Formula & Symmetry & System & Theory & Remark & Result \\
\hline
quartz (silica) & P3$_{2}$21, trigonal & B$_{Si}$-Mg$_{Si}$ associate, charge 0, C1 symmetry, local vibrational mode: the 2nd highest of 4 & RPBE at r2SCAN's lattice & its lab check passed, but had no case like this & ω$_{harm}$ 1290 cm⁻¹ \\
silicon (Si) & - & S$_{Si}$-N$_{i}$ associate, charge +1, Cs symmetry, local vibrational mode: the highest of 3 & RPBE at r2SCAN's lattice & - & harmonic frequency calculated in the 64-atom host supercell with one k-point 1023 cm⁻¹ \\